| Crystal | Space group | Case | Functional | Result |
|---|---|---|---|---|
| Ti3C2N | Immm | - | r2SCAN | volume per atom 9.9 A^3/atom |
| Cd2HgZnS4 | R3m | - | MACE-MPA-0 (machine-learned potential) | lowest zone-center optical phonon frequency (negative if imaginary) 27.13 cm-1 |
| Ge6S2SeTe3 | C2/m | - | r2SCAN | ρ 5.688 g/cc; nearest-neighbor distance averaged over all atoms 2.797 Å; a-axis length 7.022 Å; length of lattice vector b 12.15 Å; length of lattice vector c 6.981 Å; conventional-cell β 109.6 deg |
| discandium carbide (Sc2C) | P-3m1 | biaxial ε∥ = -2.25%, (0001) plane | HSE06 | density of states within about 0.2 eV of the Fermi energy 0.491 states/eV per atom; Fermi-surface average of vF 2.759 10⁵ m/s; total energy per atom referenced to zero strain 15.53 meV/atom; direction-averaged in-plane stress σip (positive for tension) -6.478 GPa |